{"formula": "2H-AlN", "case": "Be–Ge complex (Be_Al–Ge_Al)", "xc": "HSE06", "remark": "shallow levels aren't counted", "highest thermodynamically stable charge state [e]": 1, "q_min (most negative stable charge) [e]": -2}
{"formula": "barium silver manganese bromide BaAg2MnBr8", "sg": "P-1, triclinic", "xc": "r²SCAN+U+rVV10", "net magnetisation M of the isolated layer [μB per formula unit]": 5, "layer thickness z_max − z_min from atomic coordinates [Å]": 3.40, "bulk layer spacing d [Å]": 5.87, "distance of closest approach between atoms of different layers [Å]": 3.54}
{"formula": "Y3ZnN", "sg": "Pm-3m", "case": "(210) surface, ending in YZn over Y2N", "xc": "r²SCAN", "electron work function [eV]": 3.0}
{"formula": "Sc16O15", "sg": "R-3m", "case": "(10-11) surface, ending in 3 O over 4 Sc and, on the other side, ending in 4 Sc over 4 O, 4 Sc, 4 O, 4 Sc and 4 O", "xc": "r²SCAN", "mean E_surf [J/m^2]": 1.30, "average of the principal surface stresses (mean of both faces, tension positive) [N/m]": 1.0}
{"formula": "bixbyite In2O3", "sg": "Ia-3, cubic", "case": "Al–Zn complex (Al_In–Zn_In)", "xc": "HSE06", "acceptor level (0/-) above E_v [eV]": 1.09, "acceptor level (0/-) below E_c [eV]": 1.51}
{"formula": "Cu2HgSiSe3S", "sg": "Cm, monoclinic", "case": "Al dopant on a Si site", "xc": "HSE06", "acceptor level (0/-) above E_v [eV]": 0.05, "acceptor level (0/-) below E_c [eV]": 1.03}
{"formula": "titanium chromium aluminum carbide TiCr2AlC2", "sg": "P63/mmc, hexagonal", "case": "neutral C vacancy defect, C-rich conditions", "xc": "r²SCAN", "defect formation energy [eV]": 1.4}
{"formula": "gallium aluminum nitride GaAl3N4", "sg": "Pm, monoclinic", "case": "(001) face, top layer AlN, then AlN and AlN, from the bulk band edges", "xc": "HSE06", "ionisation energy [eV]": 6.6}